First-principles data

tetragonal FeZn<sub>2</sub>Ga (space group I4/mmm, no. 139)
functional: DFT (r2SCAN)
unscreened free-electron (Drude) plasma energy: 3.13 eV
smallest eigenvalue of the unscreened plasma frequency tensor: 2.86 eV
position of the lowest plasmon resonance: 15.02 eV
solar absorptance of an opaque sample: 41 %
visible light transmittance of a 10 nm film: 12 %
width of the photon-energy range with hyperbolic dispersion: 0.00 eV

monoclinic BaSrSiSe<sub>4</sub> (space group P2<sub>1</sub>/m, no. 11)
functional: r²SCAN+rVV10 shifted to the HSE06 gap
long-wavelength index of refraction: 2.32
ion-clamped dielectric constant: 5.38
n at 589 nm: 2.44
static electronic birefringence: 0.049
optical anisotropy Δn (589 nm): 0.057
V<sub>d</sub>: 15